Simulation summary

Q: What does HSE06 at r2SCAN's lattice give for a substitutional Mg impurity at the Al site adjacent to a substitutional C impurity at the Al site in α-Al2O3 (charge state +3, C1 symmetry) (remark: the ground state's spin is unsure)?
A: The mean distance from C to 3 O neighbours (for the defect's C) is 1.289 Å.